Computed values

one CO molecule on suspended single-layer h-BN with a tetravacancy (one N plus its three neighbors) whose 6 edge atoms are substituted with O, translocation transition state / r²SCAN+rVV10 / max. harmonic vib. freq. of the guest (frozen host): 2211 cm^-1 / harmonic wavenumber ν̃ of the 2nd highest guest mode (rigid membrane): 262 cm^-1 / harmonic frequency of the adsorbate's 3rd highest mode (substrate held fixed): 258 cm^-1 / 4th highest harmonic vibrational frequency of the guest with the sheet fixed: 218 cm^-1 / 5th highest harmonic vibrational frequency of the guest with the sheet fixed: 199 cm^-1 / imaginary frequency along the reaction coordinate with the sheet fixed: 102 cm^-1